crystal, symmetry, case, functional, result
HfSnO3, "R-3, #148", -3% isotropic strain within the (0001) plane, LDA, conduction-band effective mass 0.96 m₀
ζ-Mn2N, Pbcn, "+2.4% uniaxial strain along [001], other dimensions held", PBEsol, magnetic moment 1.40 Bohr magnetons per atom
Ni6PtFe, "P4/mmm, #123", -, PBE, magnetic moment 0.87 Bohr magnetons per atom
NbWO4, Pmn21, -, r²SCAN, atomic volume 11.4 Å^3/atom
Sn2S3O12, R-3, -3% biaxial strain in the (0001) plane, rev-vdW-DF2, strain energy per atom 2.010 meV atom⁻¹; direction-averaged in-plane stress σ_ip (positive for tension) -0.990 GPa
wurtzite magnesium telluride, -, -1% isotropic strain within the (0001) plane, PBE, lowest ω_opt(Γ) (< 0 if imaginary) 38.50 cm⁻¹; average ε_∞ 5.486
Ga2LiNaSe4, "C2221, #20", -, PBE, conduction-band effective mass 0.26 m₀
Ti3P2Se3, "P-62m, #189", -, WC, electronic DOS in a window of about ±0.2 eV centered on the Fermi energy 0.458 states/eV per atom